ZrTi4Zn (P4/mmm, tetragonal) by r2SCAN meta-GGA => Ti–Zn nearest-neighbor distance 2.75 angstrom, minimum Ti–Ti interatomic distance 2.83 angstrom, minimum Zr–Zr interatomic distance 2.99 angstrom
Li2CuNiF6 (P21/c) by r²SCAN+U => Cu–F nearest-neighbor distance 1.89 angstrom, Li–F nearest-neighbor distance 1.89 angstrom, Ni–F nearest-neighbor distance 2.00 angstrom
Sc2At2Cl (C2/m) by r²SCAN+rVV10 => Sc–Cl nearest-neighbor distance 2.48 angstrom, Sc–At nearest-neighbor distance 2.95 angstrom
Cs3La3US8 (R-3m, rhombohedral) by r²SCAN+rVV10 => U–S nearest-neighbor distance 2.74 angstrom, La–S nearest-neighbor distance 2.89 angstrom, Cs–S nearest-neighbor distance 3.52 angstrom
Sr2Ag4Zn3In (P-4m2, tetragonal) by r2SCAN meta-GGA => Ag–Zn nearest-neighbor distance 2.60 angstrom, Ag–In nearest-neighbor distance 2.78 angstrom, Sr–Ag nearest-neighbor distance 3.40 angstrom
Ra2ScIrO6 (Fm-3m, cubic) by r2SCAN meta-GGA => Ir–O nearest-neighbor distance 1.99 angstrom, Sc–O nearest-neighbor distance 2.13 angstrom, Ra–O nearest-neighbor distance 2.92 angstrom
La3Ga2 (P4/mbm, tetragonal) by r2SCAN meta-GGA => minimum Ga–Ga interatomic distance 2.58 angstrom, La–Ga nearest-neighbor distance 3.20 angstrom
MnFeIr2 (P4/mmm, tetragonal) by r2SCAN meta-GGA => Fe–Ir nearest-neighbor distance 2.64 angstrom, Mn–Ir nearest-neighbor distance 2.64 angstrom
Sc2SnO (Pnma) by r2SCAN meta-GGA => Sc–O nearest-neighbor distance 2.01 angstrom, Sc–Sn nearest-neighbor distance 3.00 angstrom
Tl3SeAt (R-3m) by r²SCAN+rVV10 => Tl–Se nearest-neighbor distance 2.92 angstrom, Tl–At nearest-neighbor distance 3.73 angstrom
Nd(NO3)(SO4)·3H2O (P21/m, monoclinic) by r²SCAN+rVV10 => H–O nearest-neighbor distance 0.97 angstrom, N–O nearest-neighbor distance 1.23 angstrom, S–O nearest-neighbor distance 1.47 angstrom, Nd–O nearest-neighbor distance 2.42 angstrom
Sc7Fe2Te2 (Imm2) by r2SCAN meta-GGA => Sc–Fe nearest-neighbor distance 2.63 angstrom, Sc–Te nearest-neighbor distance 2.94 angstrom
YMgPd4Ga2 (R-3m, rhombohedral) by r2SCAN meta-GGA => Mg–Pd nearest-neighbor distance 2.53 angstrom, Pd–Ga nearest-neighbor distance 2.62 angstrom, Y–Pd nearest-neighbor distance 2.94 angstrom
KLiOsBr6 (P-31c, trigonal) by r²SCAN+rVV10 => Os–Br nearest-neighbor distance 2.49 angstrom, Li–Br nearest-neighbor distance 2.67 angstrom, K–Br nearest-neighbor distance 3.21 angstrom
Ba2AuO4 (I4/mmm, tetragonal) by r2SCAN meta-GGA => Au–O nearest-neighbor distance 2.04 angstrom, Ba–O nearest-neighbor distance 2.61 angstrom
Th2C2Se (C2/c, monoclinic) by r2SCAN meta-GGA => minimum C–C interatomic distance 1.41 angstrom, Th–C nearest-neighbor distance 2.31 angstrom, Th–Se nearest-neighbor distance 3.10 angstrom